Formula & Symmetry & System & Functional & Result \\
\hline
Mn$_{3}$O$_{9}$TcTi$_{2}$ & P3c1 & (01-13) face & r2SCAN+U & surface energy 1.37 J m⁻² \\
Sn$_{2}$Sr & R-3m & - & r2SCAN+rVV10 & formation energy per atom -0.63 eV per atom \\